Task: estimate the DFT (PBEsol) result for perovskite BaTiO3 with 1 Ba replaced by La and 1 O by N in a supercell of 8 formula units (most stable of the configurations tested, unstressed, monoclinic Cm) (remark: not checked against measurements).
Answer: lowest optical phonon frequency ω(Γ) for the 40-atom cell with no LO-TO correction 70 1/cm and maximum optical phonon frequency at Γ (40-atom cell, LO–TO splitting neglected) 818 1/cm

Task: estimate the DFT (PBEsol) result for Dy/F co-substituted rutile TiO2 (1 Ti-site Dy and 1 O-site F per 16 f.u.) (most stable of the configurations tested, unstressed, monoclinic Cm) (remark: not checked against measurements; the rutile cell can't hold a distortion that may lower it).
Answer: lowest optical phonon frequency ω(Γ) for the 48-atom cell with no LO-TO correction 28 1/cm and maximum optical phonon frequency at Γ (48-atom cell, LO–TO splitting neglected) 804 1/cm